First-principles data

According to r2SCAN meta-GGA, ZrMoC (space group P31m) has a computed E<sub>g</sub> of 0.00 eV. At the DFT (PBEsol) level, HfTa2O4 (space group I41/amd) (remark: doubtful: the cell is unstable against strain in DFT) shows an elastic stiffness coefficient c<sub>11</sub> of 488.6 GPa, an elastic stiffness coefficient c<sub>12</sub> of 224.1 GPa, an elastic stiffness coefficient c<sub>13</sub> of 150.7 GPa, an elastic stiffness coefficient c<sub>33</sub> of 397.2 GPa and an elastic stiffness coefficient c<sub>44</sub> of -4.90 GPa. At the DFT (PBEsol) level, the iron oxide Fe<sub>2</sub>O<sub>5</sub> (space group C2/m, #12) (at the lattice parameters of Ru<sub>2</sub>O<sub>5</sub>) shows a net spin moment of 0.84 μB/atom. According to SOGGA11, PtNiCuAl<sub>3</sub> intermetallic (space group P3m1, #156) has an electronic DOS in a window of about ±0.2 eV centered on the Fermi energy of 0.272 states/eV per atom, an orientationally averaged unscreened plasma frequency of 5.949 eV, a free-carrier plasma energy in the ab plane of 6.377 eV, a Drude ħω_p (c-axis component) of 4.985 eV, a product of resistivity and electron mean free path, averaged over directions of 11.65 10⁻¹⁶ Ω m² and a basal-plane ρλ of 10.38 10⁻¹⁶ Ω m². At the BLYP level, 2H-YCuO<sub>2</sub> (space group P6<sub>3</sub>/mmc, #194) ((0001) plane strained biaxially by +0.5%) shows a V/N of 16.3 Å³ per atom. According to DFT (PBEsol), the strontium lead hafnium oxide SrPbHf<sub>2</sub>O<sub>6</sub> (space group Imm2, #44) (under uniaxial strain of +2% in the [001] direction) (remark: without LO-TO splitting) has a maximum zone-center phonon frequency (no LO-TO splitting) of 788 cm^-1. According to r2SCAN meta-GGA, the lanthanum gallium aluminum arsenide La<sub>2</sub>Ga<sub>2</sub>AlAs<sub>5</sub> (space group I-4m2, #119) (at the lattice parameters of In<sub>2</sub>Ga<sub>2</sub>AlAs<sub>5</sub>) (remark: without LO-TO splitting) has a maximum zone-center phonon frequency (no LO-TO splitting) of 361 cm^-1. At the DFT (PBEsol) level, the cesium strontium calcium bromide Cs<sub>2</sub>SrCaBr<sub>6</sub> (space group Fm-3m, #225) shows a lowest zone-centre optic mode frequency (negative when imaginary) of -30.53 cm^-1, a mean high-frequency relative permittivity of 3.014, a polarization-averaged long-wavelength refractive index of 1.736 and a refractive index difference n<sub>e</sub> − n<sub>o</sub> of 0.000.